First-principles data

Within r2SCAN+rVV10, the (001) surface of AgIn2I3 (Pnma) is found to have a surface energy per unit area of 0.22 J m-2.
The (111) surface of Zr11Os4 (Fm-3m) was studied in r²SCAN, where its surface energy per unit area equals 1.85 J m-2.
A (1-11) slab of In2O(PO4) (P-1) was studied in r²SCAN, where its surface energy per unit area equals 0.80 J m-2.
A (101) slab of CdGa2GeN4 (I-42m) was studied in r²SCAN, where its surface energy per unit area equals 2.09 J m-2.
Within r²SCAN, a (100) slab of Sc4Rh2In5 (P2/m) is found to have a surface energy per unit area of 1.05 J m-2.
Within r2SCAN+rVV10, a (210) slab of In2SbS (P4/mmm) is found to have a surface energy per unit area of 0.47 J m-2.
Within PBEsol, a (-211) slab of Ti4Nb3Mo2 (P-1) is found to have a surface energy per unit area of 2.27 J m-2.
A (111) slab of Ba3CaPb2O8 (Pm) was studied in r²SCAN, where its surface energy per unit area equals 0.61 J m-2.
Within r2SCAN+rVV10, a (110) slab of In31NbTe16Se32 (Cm) (remark: may be polar) is found to have a surface energy per unit area of 0.43 J m-2.
Within r²SCAN, a (0001) slab of Sn4P3 (R-3m) is found to have a surface energy per unit area of 0.33 J m-2.
Within r²SCAN, the (010) surface of Mg8PdPt2 (Immm) is found to have a surface energy per unit area of 1.01 J m-2.
A (103) slab of TaFeSi2 (Immm) was studied in r²SCAN, where its surface energy per unit area equals 2.15 J m-2.
Within r²SCAN, a (10-10) slab of W2AlC (P63/mmc) is found to have a surface energy per unit area of 1.77 J m-2.
A (120) slab of wurtzite-derived ZnTiN2 was studied in r2SCAN+rVV10, where its surface energy per unit area equals 1.97 J m-2.
The (110) surface of ScCo3C (Pm-3m) was studied in r2SCAN+rVV10, where its surface energy per unit area equals 2.81 J m-2.
Within PBEsol, a (0001) slab of ErCuGe (P63mc) is found to have a surface energy per unit area of 1.73 J m-2.